Computed values

| compound | symmetry | system | theory | remark | maximum zone-center phonon frequency (no LO-TO splitting) [1/cm] |
|---|---|---|---|---|---|
| CsLiZnF₆ | P312, no. 149 | using the CsLiHgF₆ cell parameters | PET-MAD-S 1.6 (machine-learned potential) | without LO-TO splitting | 458 |
| IrSb₂ | Fm3̄m, no. 225 | - | PBEsol | without LO-TO splitting | 160 |
| Sc3C2 | P-3m1 | at 5 GPa | PBEsol | without LO-TO splitting | 600 |
| InAlO₃ | P6₃/mmc, no. 194 | P = 3 GPa | SevenNet-l3i5 (machine-learned potential) | without LO-TO splitting | 726 |
| NaGaSTe | Cc | - | PBEsol | without LO-TO splitting | 353 |
| Mg₃STe₂ | Imm2, no. 44 | - | PBEsol | without LO-TO splitting | 325 |
| Al₃TaO₇ | C222₁, no. 20 | - | PBEsol | without LO-TO splitting | 979 |
| ordered In₀.₅Al₀.₅P₀.₂₅As₀.₇₅ | P4̄m2, no. 115 | - | PBEsol | without LO-TO splitting | 366 |
| Si3C2 | Cm | - | r2SCAN | without LO-TO splitting | 939 |
| Ag₃In₂ | P3̄m1, no. 164 | - | MACE-MPA-0 (machine-learned potential) | without LO-TO splitting | 153 |
| O1-nickel dioxide | P3̄m1, no. 164 | [112̄0]–[0001] shear strain: +3% | LDA+U | doubtful: it relaxed to a cell whose proportions differ from the given one's by over 8%; without LO-TO splitting | 695 |
| CaYPtGa | Amm2 | - | PET-OMAD-S (machine-learned potential) | without LO-TO splitting | 218 |
| In₄NAs₃ | Amm2, no. 38 | -2.25% biaxial (001) strain at constant perpendicular cell length | HSE06 | without LO-TO splitting | 470 |
| Rb₂KTlCl₄ | P2/m, no. 10 | - | LDA | without LO-TO splitting | 165 |
| YPt₂Cu₃ | Imm2, no. 44 | - | PBEsol | without LO-TO splitting | 319 |
| hafnium ditelluride (HfTe₂) | P6₃mc, no. 186 | - | LDA | without LO-TO splitting | 190 |